formula	space group	functional	result
Y5Au4Zn	P4/mmm	DFT-r2SCAN	real part of the relative permittivity at 633 nm -2.7; imaginary part of the relative permittivity at 633 nm 8.6
RbAlThTe4	P21/m, #11	r2SCAN+rVV10	magnitude of e²qQ/h at the Al site 2.91 MHz; highest NQR transition frequency for Al 0.779 MHz; electric field gradient (EFG) V_zz at thorium nuclei -27.6 ×10²¹ V/m²; η_Q(Th) 0.91; magnitude of e²qQ/h at the Th site 2075 MHz; highest NQR transition frequency for Th 557 MHz
Ba2Rh3IrGe4	P-4m2, #115	DFT-r2SCAN	shear modulus μ 45.6 GPa; Young's modulus of elasticity 113 GPa; negative ratio of transverse to axial strain 0.24; density ρ 8.29 g cm⁻³; B 64.3 GPa; universal anisotropy index A^U 1.2
antifluorite K2Se	Fm-3m, #225	r2SCAN with spin–orbit coupling	hole-band spin splitting 0.00 meV; valence-band spin-splitting coefficient α 0.00 eV Å; CB spin splitting 0.00 meV; spin-splitting parameter α of the conduction band 0.00 eV Å